We ran HSE06 on S on O's site next to Ti on Hf's site in monoclinic HfO2 (P21/c) (charge -2, spin 1, on the O site with 3 Hf at a mean 2.08 Å, about C1 symmetry, nucleus: Ti with 6 O at 2.16 to 2.31 Å and 1 S at 2.33 Å, part of the defect and with the most spin) and found that its spin-up minus spin-down electron count in the atom's Voronoi cell is 1.574 electrons, its l = 0 projected spin population in the atom's PAW sphere is 0.009 electrons, its spin-up minus spin-down p occupation in the atom's PAW sphere is 0.013 electrons and its d contribution to the site's PAW-sphere spin magnetisation is 1.465 electrons. When a free-standing 1.12 nm thick (101) film of CuAl$_{2}$ (I4/mcm, tetragonal) (18-atomic-layer slab, both surfaces Al-terminated, unrelaxed spacing of 0.34 Å to the subsurface Cu layer, ordered F adlayer (4.3 atoms/nm²) on the top surface, T = 300 K, transport along [010]) is calculated with RPBE on rescaled r2SCAN geometries (remark: not checked against measurements; for the clean film: partly reconstructed from the ideal cut), the ballistic conductance ratio G/G$_{clean}$ (same crystallographic direction) is 0.813. When a defect pair of a fluorine substitutional on oxygen and a niobium substitutional on zirconium in monoclinic ZrO$_{2}$ (P2$_{1}$/c, monoclinic) (charge 0, spin 1, on the O site with 3 Zr at a mean 2.09 Å, about C1 symmetry, nucleus: Nb with 6 O at 2.09 to 2.28 Å and 1 F at 2.22 Å, part of the defect and with the most spin) is calculated with PBEsol on HSE06 geometries (remark: transition-metal guests' couplings missed their lab check; the orbital term is left out, and may be large), the anisotropic hyperfine constant b of ⁹³Nb (A∥ = a + 2b) is -23.7 MHz. When the band of the Ta-O stretch of OH bonded to Hf and Ta (one mode per cell) at the reacting site after the step Ta-O-H* + HfCl4 → Ta-O-HfCl3* + HCl (earlier: TaCl5 binds at O-H and loses Cl as HCl, then H2O replaces the grafted group's Cl with OH, releasing HCl (four times)) on SiO$_{2}$(101) (α-cristobalite, 4.9 single silanols/nm²) (cell area 1.6 nm²) is calculated with rev-vdW-DF2 (remark: not checked against measurements; the product may have lower forms), the infrared intensity I$_{⊥}$ (per cell, field perpendicular to the surface plane) is 47 km/mol. We ran optB88-vdW//rev-vdW-DF2 on the reaction SiH$_{2}$Cl$_{2}$* → SiH$_{2}$Cl* + Cl* on Ru/Si-terminated CsCl-type RuSi(110) with 6.2 CO per nm² preadsorbed (surface cell area 0.97 nm²) (remark: the same calculation in rev-vdW-DF2 missed its lab check on clean surfaces' barriers; the surface itself rearranges) and found that its transition-state energy relative to the separately adsorbed products is 1.03 eV. When Pt on B's site in Al7BN8 (Cm) (an ordered alloy, in the growth that favours it most, with chemical potentials relative to the elements of -0.25 eV for Pt and -1.72 eV for B) is calculated with r2SCAN with HSE06 band edges (remark: the host itself is unstable; the chemical potentials are unsure; not converged with the cell's size; not checked against measurements), the formation energy with the Fermi level at midgap is 2.97 eV. When a free-standing Hf$_{0.5}$Zr$_{0.5}$O$_{2}$ slab (parent phase: monoclinic P21/c, orientation: (011), cation layers: 8) (Hf planes alternating with Zr planes, HF coverage: 1 per 38 Å² cell on each face) is calculated with r2SCAN+rVV10 (remark: not checked against measurements; sensitive to the arrangement of H), the ECN of cation layer 1 from the higher-vacuum-level face is 5.8, the ECN of cation layer 2 from the higher-vacuum-level face is 6.7, the ECN of cation layer 3 from the higher-vacuum-level face is 6.8, the ECN of cation layer 4 from the higher-vacuum-level face is 6.7, the ECN of cation layer 5 from the higher-vacuum-level face is 6.7 and the ECN of cation layer 6 from the higher-vacuum-level face is 6.8. We ran r2SCAN on Al on Si's site next to In on Si's site in diamond cubic Si (Fd-3m) (net spin 0 μB at charge 0 and 1 μB at charge -1) (remark: such values missed their lab check) and found that its PL FWHM (0 K, electron capture, initial charge 0) is 0.16 eV and its free-to-bound emission linewidth at 0 K (hole capture in charge state -1) is 0.11 eV. We ran r2SCAN on an In atom (bonded to 6 O; 3.84 Å from the defect) at an O vacancy with one H 2.2 Å away (charge -1; as H on metal; the missing O was bonded to 2 In and 1 Zn; the metals nearest to the vacant site are Zn at 1.7 Å, In at 1.7 Å, In at 1.9 Å, Zn at 3.1 Å and Zn at 3.5 Å) in amorphous ternary oxide containing indium and zinc in a mole ratio of 1 to 1 (remark: such values missed their lab check, which had only other elements; a learned potential made the glass; it may ionize in a larger cell; metals trap two of the electrons, and in HSE06 such forms are almost never as stable as charge +1) and found that its ¹¹⁵In quadrupole coupling C_Q (eQV_zz/h) is -191 MHz and its asymmetry parameter η of the electric field gradient tensor is 0.80. When a C atom (bonded to 3 H and N) of intact adsorbed HNEtMe on bare Mo(110) (coverage 0.89 per nm²) is calculated with PBEsol ΔSCF on r2SCAN+rVV10 geometries (remark: not checked against measurements), the core-level C 1s binding-energy shift (relative to C bonded to 3 H and N in gaseous HNEtMe, after adding the adsorbate-free surface's work function) is -0.85 eV. We ran DD-RSH-CAM on boron in an interstitial position in ordered AlSb$_{0.5}$As$_{0.5}$ (P$\bar{4}$m2, tetragonal) (chemically ordered alloy) and found that its nearest-neighbour B–Al distance, charge state +1 is 1.99 Å, its nearest-neighbour B–As distance, charge state 0 is 1.92 Å and its nearest-neighbour B–As distance, charge state -1 is 1.96 Å. We ran harmonic transition-state theory on rev-vdW-DF2 on the reaction SiH2Cl2* → SiHCl2* + H* on Si-terminated PtSi(011) (axes b < a < c) precovered with 17.7 Pt per nm² (1.58 nm² cell) (remark: this method missed its lab check on clean surfaces' barriers; an adsorbed state may be short-lived) and found that its lg(k$_{rev}$/s⁻¹) at 300 °C, site-normalised, unit coverages is 1.3. We ran RPBE on an adsorbed Au monomer on Co(0001) stretched biaxially by 3% (remark: the same calculation in r2SCAN+rVV10 missed its lab check on metal adatoms) and found that its adatom binding energy relative to the free atom (negative = bound) is -2.647 eV. We ran HSE06 on interstitial O near the interface of SiO2 on GaN(1-100) (0.5 Å into the amorphous SiO2 from interface 1, bonded to 2 Si at charge 0, bonded to 2 Si at charge -2) (remark: one site in one model; a metastable level; the defect moves or rebonds away from this site; not converged with the cell's size; this method missed its lab check) and found that its defect transition level (-1/-2) above E$_{V}$ of GaN is 2.48 eV, its (-1/-2) charge transition level below the CBM of GaN is 0.73 eV, its thermodynamic charge-state transition energy (-1/-2) measured from the valence band top of amorphous SiO$_{2}$ is 3.45 eV and its thermodynamic transition level (-1/-2), energy below the conduction band minimum of amorphous SiO$_{2}$ is 4.03 eV. When the gas-phase ion-pair formation e⁻ + GeMe3(NiPr2) → GeMe2(NiPr2)⁺ + CH3⁻ + e⁻ is calculated with PBE0-D3(BJ)//ωB97X-D3(BJ) (remark: not checked against measurements), the 0 K thermochemical threshold energy is 8.71 eV. When an adlayer of cod on Ir(100) (1.86 nm² cell, cod: 1,5-cyclooctadiene) is calculated with rev-vdW-DF2 (remark: not checked against measurements; at best metastable in rev-vdW-DF2; a forced packing, past saturation), the mean adsorption energy per adsorbate at 4.8 per nm² (negative values mean binding) is 0.65 eV.